Computed values

compound, symmetry, system, functional, result
Mg2YIn3, Cmmm, "(100) surface, 4.5 Å film", MS0, electron work function 3.60 eV
LaAuAs, P63/mmc, "Si substituting for As, 1 in 8", GGA-PBEsol, density of electronic states g(E) within roughly 0.4 eV on either side of the Fermi level 0.651 states/eV per atom